{"compound": "ordered ZnSe0.5Te0.5", "space_group": "P3m1", "method": "DFT (PBEsol)", "computed largest eigenvalue gap in the neighborhood of the Fermi level [eV]": 0.381, "computed energy gap between occupied and unoccupied states [eV]": 0.381, "lab value": "ZnSe0.5Te0.5 (alloy, F-43m): band gap = 2.3 eV"}